Simulation summary

formula & space group & method & remark & result \\
\hline
NaLiZnO2 & P3m1 & DFT-r2SCAN & or more & vertical energy gap from the conduction band edge to the next band up 5.00 eV; minimum energy separation to the next conduction band for states near the CBM 5.00 eV \\
RbTeO3 & Fm-3m & DFT-r2SCAN & or more & vertical energy gap from the conduction band edge to the next band up 5.00 eV \\